Task: estimate the DFT-r2SCAN result for orthorhombic AuLaS<sub>2</sub> (Pbcm, no. 57).
Answer: theoretical widest gap near the Fermi level 1.597 eV and theoretical gap between filled and empty levels 1.597 eV

Q: What does DFT-HSE06 give for a neutral Ir-on-Ta antisite (site 2 of 4) in TaVIr2Ge2 (Pm) (48-atom cell, from the pure elements)?
A: The formation energy is 3.07 eV.

Q: What does DFT-r2SCAN give for LiNi2IO6 (R3)?
A: The largest spin moment on one atom is 1.649 μB.

Task: estimate the DFT-r2SCAN result for Ag3BiSe4 (Pmn21).
Answer: lattice constant a 8.534 Å, lattice constant b 7.484 Å and lattice constant c 7.095 Å